First-principles data

Formula & Case & Theory & Remark & Adsorption energy (negative if bound) [eV] \\
\hline
HF on α-cristobalite SiO2 (101) with 4.9 Cl per square nanometre & molecular adsorption, coverage 0.61 nm⁻² & RPBE-D3//r2SCAN+rVV10 & not checked against measurements & -0.15 \\
SOCl2 adsorbed on Si(100)-(2×1), with one Cl on each dimer atom & coverage 0.85 per nm², intact & ωB97M-V//r2SCAN+rVV10 & not checked against measurements; at best metastable, as a reacted form is lower in r2SCAN+rVV10 & -0.33 \\